LDA predicts that In6Ga6Te2SSe9 in P31m, No. 157 (remark: doubtful: it includes the strain energy of another functional's geometry) has an alloy formation enthalpy from the P3m1 parent compounds In2Ga2SSe3 and In2Ga2TeSe3 of -5.465 meV per atom.